Simulation summary

With diffusion Monte Carlo on cohesion (with LDA's fixed nodes), we obtain for SiB₂O₅ in Pbam, no. 55 a diffusion Monte Carlo cohesive energy of 6.47 eV per atom.
Calculations on chalcopyrite MgSiAs₂ with diffusion Monte Carlo on cohesion (with LDA's fixed nodes) yield a diffusion Monte Carlo cohesive energy of 3.40 eV per atom.
With diffusion Monte Carlo on cohesion (with LDA's fixed nodes), we obtain for Al₃BC₃ in P6₃/mmc, no. 194 a diffusion Monte Carlo cohesive energy of 5.87 eV per atom.
With diffusion Monte Carlo on cohesion (with LDA's fixed nodes), we obtain for CsCN in R3m, no. 160 a diffusion Monte Carlo cohesive energy of 4.78 eV per atom.
Calculations on MgBe₂As₂ in P-3m1, no. 164 with diffusion Monte Carlo on cohesion (with LDA's fixed nodes) yield a diffusion Monte Carlo cohesive energy of 3.24 eV per atom.
Calculations on MgZrN2 in R-3m with diffusion Monte Carlo on cohesion (with LDA's fixed nodes) yield a diffusion Monte Carlo cohesive energy of 5.94 eV per atom.
Calculations on LiAl(CN₂)₂ in Pbcn, no. 60 with diffusion Monte Carlo on cohesion (with LDA's fixed nodes) yield a diffusion Monte Carlo cohesive energy of 5.63 eV per atom.
With diffusion Monte Carlo on cohesion (with LDA's fixed nodes), we obtain for BaP in P-62m, no. 189 a diffusion Monte Carlo cohesive energy of 3.79 eV per atom.
With diffusion Monte Carlo on cohesion (with LDA's fixed nodes), we obtain for TeI₂ in P4₂/mnm, no. 136 a diffusion Monte Carlo cohesive energy of 1.62 eV per atom.
With diffusion Monte Carlo on cohesion (with LDA's fixed nodes), we obtain for CO in Pnma, no. 62 a diffusion Monte Carlo cohesive energy of 5.64 eV per atom.
Calculations on Sr₃AsP in R3c, no. 161 with diffusion Monte Carlo on cohesion (with LDA's fixed nodes) yield a diffusion Monte Carlo cohesive energy of 3.42 eV per atom.
Calculations on LiBe₃BO₅ in Pmn2₁, no. 31 with diffusion Monte Carlo on cohesion (with LDA's fixed nodes) yield a diffusion Monte Carlo cohesive energy of 6.02 eV per atom.
With diffusion Monte Carlo on cohesion (with LDA's fixed nodes), we obtain for K₃SiTe₃ in C2/m, no. 12 a diffusion Monte Carlo cohesive energy of 3.10 eV per atom.
Calculations on MgB2C2 in Pnnm with diffusion Monte Carlo on cohesion (with LDA's fixed nodes) yield a diffusion Monte Carlo cohesive energy of 5.94 eV per atom.
With diffusion Monte Carlo on cohesion (with LDA's fixed nodes), we obtain for Be₃Al₂C₃ in R-3m, no. 166 a diffusion Monte Carlo cohesive energy of 5.22 eV per atom.
With diffusion Monte Carlo on cohesion (with LDA's fixed nodes), we obtain for B4C in Cm a diffusion Monte Carlo cohesive energy of 6.48 eV per atom. Experimentally, B4C (rhombohedral, R-3m) has a cohesive energy of 6.36 eV per atom (atomization energy from thermochemical data at 298 K).